K2MgZnF6 (space group Fm-3m)
functional: PET-OMAD-S (machine-learned potential)
Voigt–Reuss–Hill shear modulus: 39.78 GPa
Young's modulus (Voigt–Reuss–Hill average): 101.3 GPa
maximum phonon frequency at Γ (simulation cell): 511.5 1/cm
energy of mixing ΔE_mix (reference states: KZnF₃ and KMgF₃, both in space group Pm3̄m): 2.437 meV per atom
Poisson's ratio (Hill): 0.273
v_L (polycrystal): 5.953 km s⁻¹

Zr₄Pt₂CN (space group P3̄m1, trigonal)
functional: PET-OMat-S (machine-learned potential)
Voigt–Reuss–Hill shear modulus: 49.91 GPa
Young's modulus (Voigt–Reuss–Hill average): 136.2 GPa
elastic constant C11: 215.2 GPa
elastic constant C12: 112.0 GPa
elastic constant C13: 159.4 GPa
elastic constant C33: 239.1 GPa

Zr₃MoIn₂C₂ (space group P3m1, trigonal)
functional: PET-MAD-S 1.6 (machine-learned potential)
Voigt–Reuss–Hill shear modulus: 77.03 GPa
Young's modulus (Voigt–Reuss–Hill average): 190.2 GPa
elastic constant C11: 222.8 GPa
elastic constant C12: 68.66 GPa
elastic constant C13: 69.07 GPa
elastic constant C33: 217.1 GPa

Sb2Te2Se (space group Immm)
functional: PBEsol
Voigt–Reuss–Hill shear modulus: 17.46 GPa
Young's modulus (Voigt–Reuss–Hill average): 45.58 GPa
Poisson's ratio (Hill): 0.305
v_L (polycrystal): 3.141 km s⁻¹
speed of sound (shear waves, polycrystal): 1.663 km s⁻¹
Debye characteristic temperature from elastic data: 177.3 K

Sc₃YAl₂N₆ (space group P3̄m1, trigonal)
functional: PET-OMAD-S (machine-learned potential)
Voigt–Reuss–Hill shear modulus: 127.3 GPa
Young's modulus (Voigt–Reuss–Hill average): 315.9 GPa
elastic constant C11: 377.3 GPa
elastic constant C12: 126.6 GPa
elastic constant C13: 97.61 GPa
elastic constant C33: 432.2 GPa

SrCaNBr (space group R-3m)
functional: PBEsol
Voigt–Reuss–Hill shear modulus: 33.44 GPa
Young's modulus (Voigt–Reuss–Hill average): 83.41 GPa
elastic constant C11: 106.8 GPa
elastic constant C12: 34.76 GPa
elastic constant C13: 28.19 GPa

La₂Zn₂AsSbO₂ (space group P4mm, tetragonal)
functional: LDA
Voigt–Reuss–Hill shear modulus: 27.26 GPa
Young's modulus (Voigt–Reuss–Hill average): 73.13 GPa
elastic constant C11: 167.6 GPa
elastic constant C12: 45.53 GPa
elastic constant C13: 49.03 GPa
elastic constant C33: 93.67 GPa

Ta₂ZnAl (space group I4/mmm, tetragonal)
functional: SevenNet-l3i5 (machine-learned potential)
Voigt–Reuss–Hill shear modulus: 35.47 GPa
Young's modulus (Voigt–Reuss–Hill average): 99.45 GPa
elastic constant C11: 192.2 GPa
elastic constant C12: 167.8 GPa
elastic constant C13: 145.8 GPa
elastic constant C33: 217.9 GPa

CsLiCdSe₂ (space group I4̄m2, tetragonal)
functional: MACE-MPA-0+D3(BJ) (machine-learned potential)
Voigt–Reuss–Hill shear modulus: 14.48 GPa
Young's modulus (Voigt–Reuss–Hill average): 36.11 GPa
elastic constant C11: 50.01 GPa
elastic constant C12: 12.67 GPa
elastic constant C13: 14.31 GPa
elastic constant C33: 33.90 GPa

Y2Pt3PdGa2 (space group P3m1)
functional: PET-OMAD-S (machine-learned potential)
Voigt–Reuss–Hill shear modulus: 44.07 GPa
Young's modulus (Voigt–Reuss–Hill average): 118.5 GPa
elastic constant C11: 195.5 GPa
elastic constant C12: 118.0 GPa
elastic constant C13: 83.30 GPa
elastic constant C33: 189.9 GPa

ordered Cd₀.₆Zn₀.₄Se₀.₄Te₀.₆ (space group Imm2, orthorhombic)
functional: Stillinger-Weber (force field)
Voigt–Reuss–Hill shear modulus: 21.99 GPa
Young's modulus (Voigt–Reuss–Hill average): 57.57 GPa
Poisson's ratio (Hill): 0.309
v_L (polycrystal): 3.717 km s⁻¹
speed of sound (shear waves, polycrystal): 1.954 km s⁻¹
Debye characteristic temperature from elastic data: 211.6 K

BeLiAgGeS₄ (space group I4̄, tetragonal)
functional: PBEsol
Voigt–Reuss–Hill shear modulus: 26.14 GPa
Young's modulus (Voigt–Reuss–Hill average): 68.87 GPa
elastic constant C11: 83.52 GPa
elastic constant C12: 58.45 GPa
elastic constant C13: 46.38 GPa